Formula, Space group, Method, Formation energy per atom [eV/atom]
orthorhombic Pd2Pt2Si, Cmmm, DFT (r2SCAN), -0.48
stannite Cu2CdSnS4, I-42m, DFT-LDA, -0.52
tetragonal TaNbW2Ru4Co8, I4mm, SevenNet-l3i5 (machine-learned potential), -0.09
tetragonal ZnLuAlSe4, I-4, hybrid DFT (HSE06), -1.22